First-principles data

Compound; Symmetry; Case; Method; Remark; Result; experiment
orthorhombic GaBa₂AsP; Pmmn; neutral interstitial As (Asᵢ), 30-atom supercell; HSE06; -; near-Fermi-level density of states (DOS, window half-width ≈ 0.4 eV) 0.257 states/eV per atom; -
ScCu5Sn2; P4/mmm; neutral Sn vacancy (12-fold site), 32-atom cell; r2SCAN; doubtful: the cell isn't fully relaxed; near-Fermi-level density of states (DOS, window half-width ≈ 0.4 eV) 0.354 states/eV per atom; -
hexagonal GaRuHf (101̄0) surface; P6̄2m; 6.1-Å-thick slab; TASK; -; work function 4.05 eV; -
CrAu12Ag3; P4/mmm; neutral Ag vacancy (site 1 of 2), 32-atom cell, from the pure elements; PET-OMat-S (machine-learned potential); -; formation energy E_f 0.55 eV; -
monoclinic Mo₃NbAs₆; Cm; neutral Nb on the Mo site (Nb_Mo) (next to 6 As, 3 Mo and 2 Nb), 30-atom supercell; HSE06; -; near-Fermi-level density of states (DOS, window half-width ≈ 0.4 eV) 0.327 states/eV per atom; -
trigonal ordered Hf₀.₈Zr₀.₂S₁.₆Te₀.₄; P3m1; Se-on-S substitution (Se_S) (site 2 of 8), 1-in-24 replacement; rev-vdW-DF2; -; near-Fermi-level density of states (DOS, window half-width ≈ 0.4 eV) 0.230 states/eV per atom; -
Ti2Ga3; P4/m; (110) surface, 13.2 Å film; HSE06; -; work function 3.69 eV; -
trigonal AlCu₂Ni₃ (0001) surface; P3̄m1; 6.2-Å-thick slab; r2SCAN; -; work function 5.01 eV; -
tetragonal RhCo₅Zr₂Ti₄; I4/mmm; -; r2SCAN; -; theoretical energy gap 0.00 eV; -
tetragonal Ni₂ZrP₂; I4/mmm; Mo-on-Zr substitution (Mo_Zr), 1-in-5 replacement; N12; -; near-Fermi-level density of states (DOS, window half-width ≈ 0.4 eV) 0.405 states/eV per atom; -
zircon VScO₄ (110) surface; -; 4.8-Å-thick slab; vdW-DF3-opt2; doubtful: it includes the strain energy of another functional's geometry; E_surf 0.92 J/m2; -
Ba3Ru2NiO9; P-3m1; -; PBEsol+DMFT; not the ground state; "largest screened d-shell local moment in the paramagnetic phase 2.301 μB; largest instantaneous d-electron local moment 2.635 μB"; -
monoclinic Ge₅Te₆; C2/m; Sb-on-Ge substitution (Sb_Ge) (site 2 of 3), 1-in-15 replacement; r2SCAN; doubtful: it includes the strain energy of another functional's geometry; substitution energy E_sub -0.24 eV; -
rhombohedral Al₅Ga₂As₄Sb₃; R3m; neutral Sb on the As site (Sb_As) (site 1 of 4), 42-atom supercell, elemental reference states; SevenNet-l3i5 (machine-learned potential); -; formation energy E_f 0.46 eV; -
tetragonal PdBaSi₃; I4mm; -; MACE-MPA-0 (machine-learned potential); -; E_form -0.48 eV atom⁻¹; -
rhombohedral In₅N₃P₂ (112̄0) surface; R3m; 3.7-Å-thick slab; r2SCAN+D3(BJ)-ATM; -; E_surf 0.73 J/m2; -
Mg2Ru2P; P4/mbm; (100) surface, 12.0 Å film; r2SCAN; -; work function 3.53 eV; -
trigonal PtRh₂Mg₆; P3̄m1; Ir-on-Pt substitution (Ir_Pt), 1-in-4 replacement; r2SCAN; -; near-Fermi-level density of states (DOS, window half-width ≈ 0.4 eV) 0.290 states/eV per atom; -
rhombohedral ordered In₀.₄Ga₀.₆As₀.₂Sb₀.₈; R3m; -; r2SCAN; -; theoretical energy gap 0.00 eV; -
triclinic Pt₄NiCo₃; P1; -; HSE06; -; "near-Fermi-level density of states (DOS, window half-width ≈ 0.4 eV) 0.289 states/eV per atom; spin polarization near E_F -18.32 %; maximum atom-resolved spin moment 2.296 μB"; -
akimotoite (MgSiO3); R-3; Ir substituting for Si, 1 in 14; r2SCAN; -; "total spin magnetic moment of the cell 1 μB; maximum atom-resolved spin moment 0.536 μB"; -
Cd5S3Te2; Imm2; -; MS-B86bl; -; theoretical energy gap 0.54 eV; CdS0.6Te0.4 (alloy): optical gap = 1.54 eV (film, direct allowed transition, Tauc plot)
orthorhombic CuSbTe (001) surface; Pnma; 9.0-Å-thick slab; HSE06; doubtful: it includes the strain energy of another functional's geometry; E_surf 0.83 J/m2; -
orthorhombic MoNb₂TaS₈; Pmm2; neutral Mo on the Nb site (Mo_Nb) (site 2 of 2), 24-atom supercell, elemental reference states; r2SCAN+D3(BJ); -; formation energy E_f 0.69 eV; -
tetragonal Co₂PdGe₂ (100) surface; P4/mbm; 10.2-Å-thick slab; r2SCAN; doubtful; "near-Fermi-level density of states (DOS, window half-width ≈ 0.2 eV) 0.554 states/eV per atom; spin polarization near E_F -8.05 %; maximum atom-resolved spin moment 1.760 μB"; -
LiFeSi2O6; C2/c; (001) surface, 9.9 Å film; HLE16; not the ground state; total magnetic moment per atom 0.50 μB per atom; -
tetragonal Sn₃AuBa; I4mm; Cd-on-Au substitution (Cd_Au), 1-in-5 replacement; r2SCAN+SOC; doubtful: it includes the strain energy of another functional's geometry; substitution energy E_sub 0.87 eV; -
Sn₃S₄Se₂; -; As-on-Se substitution (As_Se) in a sheet, dopant: As, 25%; r2SCAN; doubtful; theoretical widest band gap in the vicinity of the Fermi level 0.715 eV; -
beta-V₂Cu₂O₇; -; -; r2SCAN; not the ground state; E_form -1.89 eV atom⁻¹; -
L21 AlFeCo₂; -; Ag-on-Co substitution (Ag_Co), dopant: Ag, 25%; r2SCAN; -; "average nearest-neighbor distance at the 8-coordinate dopant site 2.612 angstrom; relative variation of the volume per atom 10.96 %"; -
monoclinic CdCu₂GeSe₂Te₂; C2; Fe-on-Ge substitution (Fe_Ge), 1-in-4 replacement; MACE-MPA-0 (machine-learned potential); -; substitution energy E_sub 0.77 eV; -
CaS2; Immm; -; LDA; -; average volume per atom 21.8 Å3/atom; -